DFT results

1. S at the [1-10]-tilt Σ11 (113) symmetric grain boundary in fcc Cu, substitutional (Cu replaced), solute loading 3.14 atoms per nm²: LAK + Landauer transport (remark: the same calculation in r2SCAN missed its lab check on pure metals' clean boundaries; may not be converged) solute contribution to the specific grain boundary resistance 0.434 fΩ m², resistance–area product (RA) 0.501 fΩ m², electron reflection coefficient R (mean) 36.1 %, ballistic Landauer conductance per unit area 0.7216 ×10¹⁵ S/m²
2. gas-phase conversion of MoF6 to Mo(CH3O)F5 via protonolysis by CH3OH with release of HF: transition-state theory with Eckart tunneling on PW6B95-D3(BJ)//ωB97X-D3(BJ) (remark: the same calculation in ωB97M-V missed its lab check on rates) decadic logarithm of the reaction rate constant in cm³ per molecule per second at 100 °C in the high-pressure limit -20.2, decadic logarithm of the reaction rate constant in cm³ per molecule per second at 200 °C in the high-pressure limit -19.0, decadic logarithm of the reaction rate constant in cm³ per molecule per second at 300 °C in the high-pressure limit -18.1, decadic logarithm of the reaction rate constant in cm³ per molecule per second at 400 °C in the high-pressure limit -17.5